DFT results

Task: estimate the TASK on r2SCAN geometries result for 4H-SiC (P63mc) with Bi on 2.78% of the C sites (1.3×10²¹ cm⁻³) (periodic array of neutral dopants, site beside 4 Si (hexagonal), at the undoped r2SCAN lattice, site symmetry 3m, no spin-orbit coupling) (remark: the same calculation in HSE06 missed its lab check; another form is close in energy, and other methods may prefer it).
Answer: optical effective mass m*_opt from rigidly filling the undoped host's conduction band with as many electrons 0.428 m_0 and unscreened plasma energy Ep for an equal density of conduction electrons in the frozen band structure of the undoped crystal 2.08 eV

Task: estimate the TASK on r2SCAN+rVV10 geometries result for 2H-MoSe2 (P63/mmc) with V on 3.12% of the Mo sites (5.0×10²⁰ cm⁻³) (bulk layered crystal, periodic array of neutral dopants, at the undoped r2SCAN+rVV10 lattice, no spin-orbit coupling) (remark: the same calculation in HSE06 missed its lab check).
Answer: conductivity effective mass of the undoped host with the same number of holes in the rigid-band model 0.947 m_0 and unscreened plasma frequency ħω_p (rigid-band model of the undoped host, same hole density) 0.857 eV

Task: estimate the LAK on r2SCAN geometries result for Te-doped 3C-SiC (F-43m) with 6.25% of the C sites substituted (3.0×10²¹ cm⁻³) (periodic array of neutral dopants, at the undoped r2SCAN lattice, no spin-orbit coupling) (remark: the same calculation in HSE06 missed its lab check).
Answer: optical effective mass m*_opt from rigidly filling the undoped host's conduction band with as many electrons 0.470 m_0 and unscreened plasma energy Ep for an equal density of conduction electrons in the frozen band structure of the undoped crystal 4.21 eV

Q: What does r²SCAN give for Bi-doped SiGe (F-43m, 2.2×10²⁰ cm⁻³, 0.926% of Ge sites substituted) (ordered alloy, periodic array of neutral dopants, at the undoped r2SCAN lattice, no spin-orbit coupling) (remark: the same calculation in HSE06 missed its lab check)?
A: The optical effective mass m*_opt from rigidly filling the undoped host's conduction band with as many electrons is 0.315 m_0 and the unscreened plasma energy Ep for an equal density of conduction electrons in the frozen band structure of the undoped crystal is 0.974 eV.

Q: What does LAK on r2SCAN geometries give for 4H-SiC (P63mc) with P on 6.25% of the Si sites (3.0×10²¹ cm⁻³) (periodic array of neutral dopants, site beside 4 C (quasi-cubic), at the undoped r2SCAN lattice, site symmetry 3m, no spin-orbit coupling) (remark: the same calculation in HSE06 missed its lab check; another form is close in energy, and other methods may prefer it)?
A: The optical effective mass m*_opt from rigidly filling the undoped host's conduction band with as many electrons is 0.522 m_0 and the unscreened plasma energy Ep for an equal density of conduction electrons in the frozen band structure of the undoped crystal is 2.83 eV.

Q: What does TASK on r2SCAN+rVV10 geometries give for hexagonal 2H-WSe2 (P63/mmc) with W sites 2% occupied by Nb (3.2×10²⁰ dopants/cm³) (bulk layered crystal, periodic array of neutral dopants, at the undoped r2SCAN+rVV10 lattice, no spin-orbit coupling) (remark: the same calculation in HSE06 missed its lab check; the sampled k-points may miss some valleys)?
A: The optical effective mass of the undoped host with the same number of holes in a jellium background is 0.820 m_0 and the ħω_p (unscreened, undoped host with jellium background, equal hole density) is 0.736 eV.

Q: What does r2SCAN on r2SCAN+rVV10 geometries give for 2H-WSe2 (P63/mmc) with As on 1% of the Se sites (3.2×10²⁰ cm⁻³) (bulk layered crystal, periodic array of neutral dopants, at the undoped r2SCAN+rVV10 lattice, no spin-orbit coupling) (remark: the same calculation in HSE06 missed its lab check; the sampled k-points may miss some valleys)?
A: The optical effective mass of the undoped host with the same number of holes in a jellium background is 0.858 m_0 and the ħω_p (unscreened, undoped host with jellium background, equal hole density) is 0.720 eV.

Q: What does LAK on r2SCAN+rVV10 geometries give for arsenic-doped 2H-MoS2 (P63/mmc) at a doping concentration of 2.3×10²¹ cm⁻³ (6.25% of S sites) (bulk layered crystal, periodic array of neutral dopants, at the undoped r2SCAN+rVV10 lattice, no spin-orbit coupling) (remark: the same calculation in HSE06 missed its lab check)?
A: The conductivity effective mass of the undoped host with the same number of holes in the rigid-band model is 0.968 m_0 and the unscreened plasma frequency ħω_p (rigid-band model of the undoped host, same hole density) is 1.81 eV.

Q: What does TASK on r2SCAN geometries give for Bi-doped 3C-SiC (F-43m) with 3.7% of the C sites substituted (1.8×10²¹ cm⁻³) (periodic array of neutral dopants, at the undoped r2SCAN lattice, no spin-orbit coupling) (remark: the same calculation in HSE06 missed its lab check)?
A: The optical effective mass m*_opt from rigidly filling the undoped host's conduction band with as many electrons is 0.356 m_0 and the unscreened plasma energy Ep for an equal density of conduction electrons in the frozen band structure of the undoped crystal is 2.63 eV.

Q: What does LAK on r2SCAN geometries give for Si3Ge (P-4m2) with P on 4.17% of the Si sites (1.5×10²¹ cm⁻³) (ordered alloy, periodic array of neutral dopants, site beside 4 Si, at the undoped r2SCAN lattice, site symmetry -42m, no spin-orbit coupling) (remark: the same calculation in HSE06 missed its lab check; another form is close in energy, and other methods may prefer it)?
A: The optical effective mass m*_opt from rigidly filling the undoped host's conduction band with as many electrons is 0.473 m_0 and the unscreened plasma energy Ep for an equal density of conduction electrons in the frozen band structure of the undoped crystal is 2.10 eV.

Q: What does LAK on r2SCAN geometries give for Si3Ge (P-4m2) with B on 6.25% of the Ge sites (7.5×10²⁰ cm⁻³) (ordered alloy, periodic array of neutral dopants, at the undoped r2SCAN lattice, no spin-orbit coupling) (remark: the same calculation in HSE06 missed its lab check)?
A: The conductivity effective mass of the undoped host with the same number of holes in the rigid-band model is 0.359 m_0 and the unscreened plasma frequency ħω_p (rigid-band model of the undoped host, same hole density) is 1.70 eV.

Q: What does LAK on r2SCAN geometries give for hexagonal SiC (4H, P6₃mc) with 1.0×10²¹ P atoms/cm³ occupying 2.08% of the Si positions (periodic array of neutral dopants, site beside 4 C (quasi-cubic), at the undoped r2SCAN lattice, site symmetry 3m, no spin-orbit coupling) (remark: the same calculation in HSE06 missed its lab check; another form is close in energy, and other methods may prefer it)?
A: The optical effective mass m*_opt from rigidly filling the undoped host's conduction band with as many electrons is 0.443 m_0 and the unscreened plasma energy Ep for an equal density of conduction electrons in the frozen band structure of the undoped crystal is 1.77 eV.

Q: What does LAK on r2SCAN geometries give for 3C-SiC (F-43m) with Sb on 3.12% of the Si sites (1.5×10²¹ cm⁻³) (periodic array of neutral dopants, at the undoped r2SCAN lattice, no spin-orbit coupling) (remark: the same calculation in HSE06 missed its lab check)?
A: The optical effective mass m*_opt from rigidly filling the undoped host's conduction band with as many electrons is 0.379 m_0 and the unscreened plasma energy Ep for an equal density of conduction electrons in the frozen band structure of the undoped crystal is 2.34 eV.

Q: What does r²SCAN give for the F-43m phase of SiGe with P-for-Si substitution at 6.25% of the Si positions (doping level 1.5×10²¹ cm⁻³) (ordered alloy, periodic array of neutral dopants, at the undoped r2SCAN lattice, no spin-orbit coupling) (remark: the same calculation in HSE06 missed its lab check; the sampled k-points may miss some valleys)?
A: The m*e,opt of the undoped host at matched carrier density with jellium compensation is 0.392 m_0 and the unscreened plasma frequency of the undoped host with the same number of electrons in a jellium background is 2.27 eV.

Task: estimate the LAK on r2SCAN geometries result for diamond-structure Si (Fd-3m) in which Bi replaces 0.463% of the atoms (N_Bi = 2.3×10²⁰ cm⁻³) (periodic array of neutral dopants, at the undoped r2SCAN lattice, no spin-orbit coupling) (remark: the same calculation in HSE06 missed its lab check).
Answer: optical effective mass m*_opt from rigidly filling the undoped host's conduction band with as many electrons 0.317 m_0 and unscreened plasma energy Ep for an equal density of conduction electrons in the frozen band structure of the undoped crystal 0.999 eV

Q: What does LAK on r2SCAN+rVV10 geometries give for hexagonal 2H-WSe2 (P63/mmc) with W sites 2% occupied by V (3.2×10²⁰ dopants/cm³) (bulk layered crystal, periodic array of neutral dopants, at the undoped r2SCAN+rVV10 lattice, no spin-orbit coupling) (remark: the same calculation in HSE06 missed its lab check)?
A: The conductivity effective mass of the undoped host with the same number of holes in the rigid-band model is 0.827 m_0 and the unscreened plasma frequency ħω_p (rigid-band model of the undoped host, same hole density) is 0.733 eV.